Computed values

formula, theory, remark, "E_f [reference phases: Ru(s), CH4(g), H2(g)] [eV]"
Ru(cyclo[CCHCHCHCHCH])/Ru(0001), optB88-vdW//rev-vdW-DF2, the same calculation in rev-vdW-DF2 missed its lab check, 6.15